Simulation summary

PBEsol (partly with r2SCAN force constants) + T-matrix and Boltzmann transport run on cubic diamond (carbon), substitutional O, +2 charge state, 1 × 10²⁰ defects per cm³, at 300 K within the relaxation time approximation, excluding scattering by free carriers (remark: the same calculation in r2SCAN missed its lab check on dopants that give free carriers; from a small supercell, whose images affect the defect strongly) finished: frequency below which phonons carry 50% of the heat = 8.5 THz, cutoff phonon mean free path for 50% accumulation of κ_lat = 470 nm
harmonic transition-state theory on optB88-vdW//rev-vdW-DF2 run on CH3C* → CH3* + C* on Al-terminated Al3Ta(110) (remark: the same calculation in rev-vdW-DF2 missed its lab check on barriers; a lower minimum than the products' lies just after the saddle) finished: log10 of the reverse rate coefficient in s⁻¹ per surface site at 300 °C, for unit coverages of the reacting species = 1.7
r²SCAN run on amorphous phase of In-Ga-Zn-O with 4:1:1 cation stoichiometry, Ga atom (bonded to 5 O; 3.67 Å from the defect) at interstitial H (charge +1; as a hydroxyl; nearest metals Ga at 2.5 Å, In at 2.5 Å, In at 2.5 Å, Zn at 2.7 Å and In at 3.3 Å) (remark: such values missed their lab check; a learned potential made the glass) finished: ⁷¹Ga quadrupole coupling constant (C_Q) = -13.9 MHz, EFG asymmetry parameter η = 0.20
PBEsol ΔSCF on r2SCAN+rVV10 geometries run on unpassivated silicon (100) in the p(2×2) tilted-dimer structure, surface Si atom (bonded to 3 Si, and to Cl of the adsorbate; 0.3 Å below the adsorbate-free surface's top heavy atom; one of 2 alike) beside reacted PCl3 (split into P (on Si) and 3 × Cl (on Si)), 0.85 nm⁻² coverage (remark: its lab check passed, but had no case like this; other products may be lower) finished: silicon 2p3/2 ionisation energy referred to the adsorbate-free surface's vacuum level after calibration against a single measured line = 105.11 eV, Si 2p3/2 chemical shift referenced to the substrate's own Si 2p3/2 line = 0.77 eV